Simulation summary

gas-phase protolysis SiH(N(CH3)2)3 + PH3 → CH3N(CH3)Si(N(CH3)2)(PH2)N(CH3)CH3 + H2
functional: transition-state theory with Eckart tunneling on PW6B95-D3(BJ)//ωB97X-D3(BJ)
remark: the same calculation in ωB97M-V missed its lab check on rates
log10(k$_{∞}$/cm³ molecule⁻¹ s⁻¹) at 100 °C: -46.7
log10(k$_{∞}$/cm³ molecule⁻¹ s⁻¹) at 200 °C: -39.9
log10(k$_{∞}$/cm³ molecule⁻¹ s⁻¹) at 300 °C: -35.3
log10(k$_{∞}$/cm³ molecule⁻¹ s⁻¹) at 400 °C: -32.1

the gas-phase protolysis Si(CH3)2(OH)2 + H2O → Si(CH3)(OH)3 + CH4
functional: transition-state theory with Eckart tunneling on PW6B95-D3(BJ)//ωB97X-D3(BJ)
remark: the same calculation in ωB97M-V missed its lab check on rates
log10(k$_{∞}$/cm³ molecule⁻¹ s⁻¹) at 100 °C: -37.6
log10(k$_{∞}$/cm³ molecule⁻¹ s⁻¹) at 200 °C: -32.8
log10(k$_{∞}$/cm³ molecule⁻¹ s⁻¹) at 300 °C: -29.7
log10(k$_{∞}$/cm³ molecule⁻¹ s⁻¹) at 400 °C: -27.4